DFT results

With transition-state theory on HSE06-D3(BJ)//r2SCAN+rVV10, we obtain for HfCl4 adsorbed on a full inhibitor layer of butylphosphonic acid (bound by BuPO3H2 + OH* → PC4H10O3* + H2O; 5.4 per nm²) on amorphous Al2O3 with 7.2 OH per 100 Å² of surface (supercell area 1.11 nm², p_gas = 10 Pa) (remark: not checked against measurements; one patch of a glass that a learned potential made; the reference layer relaxed to a lower form; the slab has a lower form; with estimated vibrations) a base-10 logarithm of the equilibrium fractional coverage of the intact adsorbate at 250 °C, without reactions of -8.8. With transition-state theory on ωB97M-V//r2SCAN+rVV10, we obtain for aniline adsorbed on (0001)-oriented β-Si3N4 surface exposing 6.0 Si-H sites/nm² and 6.0 NH sites/nm² (supercell area 1.50 nm², p_gas = 10 Pa) (remark: not checked against measurements) a base-10 logarithm of the equilibrium fractional coverage of the intact adsorbate at 250 °C, without reactions of -6.8.